According to LAK on r2SCAN geometries, an O atom (bonded to 3 In and 2 Zn; 3.55 Å from the defect) at interstitial H (charge +1; as a hydroxyl; nearest metals Ga at 2.6 Å, In at 2.6 Å, In at 2.8 Å, In at 3.0 Å and In at 3.3 Å) in amorphous In-Ga-Zn oxide (In:Ga:Zn = 4:1:1) (remark: such values missed their lab check; a learned potential made the glass; the structure isn't a minimum in HSE06; includes a lasting rearrangement of the glass) has a C_Q(¹⁷O) of 2.21 MHz.
According to PBE0-D3(BJ) on r2SCAN+rVV10 geometries, the reaction Si-O + HBr → Si-Br + H-O of one molecule with one Si-O bond in borophosphosilicate glass (BPSG) with 3 B and 2 P atoms per 14 Si atoms (Si28B6P4O75 cell) (scissile bond 1.62 Å, one site picked for a low-lying TS, Si reaction center bound to 4 O, departing O bound to 1 B and 1 Si at 123° from the scissile bond) (remark: not checked against measurements; the glass is a bond-switching model) has an energy of the pre-reaction complex relative to the gas-phase molecule and the bare glass of -0.32 eV.
According to r2SCAN+rVV10, an N atom (bonded to 2 C and Hf; one of 2 alike) of intact adsorbed HfCp(NMe2)3 on bare GaAs (110) substrate (0.74 nm⁻² coverage) has a bond distance R(N–C) of 1.45 angstrom, a bond distance R(N–Hf) of 2.05 angstrom and a vertical distance above the highest heavy atom of the adsorbate-free surface of 4.8 angstrom.
At the harmonic transition-state theory on optB88-vdW//rev-vdW-DF2 level, the reaction Ir(CH2CHCH2)(CO)3* → Ir(CH2CCH2)(CO)3* + H* on Ir(111) precovered with 7.4 O per nm² (1.61 nm² cell) (remark: the same calculation in rev-vdW-DF2 missed its lab check on clean surfaces' barriers; the barrier may be far too high, as the path may not begin at the reactant's lowest pose; may be too fast, as any rise to the separated fragments isn't counted) shows a log10 of the reactive sticking coefficient at 300 °C, neglecting site blocking by the layer of 0.0.